Simulation summary

transition-state theory on rev-vdW-DF2//r²SCAN+rVV10 (no better than guessing on published processes) gives the initial uptake of MoOF4 with no inhibitor on Mo(110) (clean) vs. a-HfO2 (6.7 OH nm⁻²) (precursor pressure at the surface 10 Pa) (remark: this method missed its lab check on sticking probabilities; first steps on ideal surfaces, not a film's selectivity; one patch of a glass that a learned potential made; this approach missed its lab check on selectivity; uptake on HfO2 may be too high; uptake on Mo(110) may be too high) a log10 of the uptake rate ratio of Mo(110) to HfO2 at 250 °C of 0.0, a log10 of the uptake rate ratio of Mo(110) to HfO2 at 400 °C of 0.0 and a log10 of the uptake rate ratio of Mo(110) to HfO2 at 550 °C of 0.0.